First-principles data

formula, symmetry, theory, permittivity at 633 nm (ε1), permittivity at 633 nm (ε2)
F6NaPt, R-3, DFT (r2SCAN), 4.3, 0.27
Au2BiSb, R-3m, r2SCAN+rVV10, -22, 25
Al3Hf2Zn, P6_3/mmc, DFT (r2SCAN), 3.7, 24
In5Ti2, P4/mbm, DFT (r2SCAN), 1.7, 24
Hf2GaC, R3m, DFT (r2SCAN), 0.37, 16
Hf3Pd, P4/mmm, DFT (r2SCAN), -8.9, 28
Al7Ca3Mg2, R-3m, DFT (r2SCAN), -6.1, 24
YAg4Ga2, Cmmm, DFT (r2SCAN), -11, 12